Calculated properties

crystal  symmetry  system  method  remark  work function [eV]
(110) Ge2Si2TaTi surface  F222, orthorhombic  film thickness 6.3 Å  r²SCAN  -  4.72
TiSnS2Se2  Pm  sheet, 1 layer  DFT-LDA  doubtful  6.15